Computed values

With r2SCAN, we obtain for M-type lutetium tantalate [C2/c] a unit-cell edge length a of 6.917 Å, a unit-cell parameter b of 10.83 Å and a cell parameter along the c axis of 5.025 Å. With r2SCAN, we obtain for Te substituting for Se in Y5SnSe4 [I4/m] (1 in 12) a unit-cell edge length a of 9.326 Å, a cell parameter along the c axis of 5.894 Å, a ⟨d_NN⟩ (dopant site, 6-fold coordination) of 3.065 Å and a change in average atomic volume of 1.394 %. With r2SCAN+rVV10, we obtain for a Cu substitutional on S (Cu_{S}) in SO3 (sulfur trioxide) [P2_1/c] (on 1 of 8 sublattice sites) a unit-cell edge length a of 5.857 Å, a unit-cell parameter b of 4.151 Å, a cell parameter along the c axis of 8.985 Å, a ⟨d_NN⟩ (dopant site, 2-fold coordination) of 1.707 Å and a change in average atomic volume of 0.373 %. Calculations on a Sn substitutional on Sb (Sn_{Sb}) (site 2 of 2) in ordered GaP0.5Sb0.5 [P3m1] (on 1 of 8 sublattice sites) with r2SCAN yield a unit-cell edge length a of 4.068 Å, a cell parameter along the c axis of 13.58 Å, a ⟨d_NN⟩ (dopant site, 4-fold coordination) of 2.565 Å and a change in average atomic volume of -0.308 %.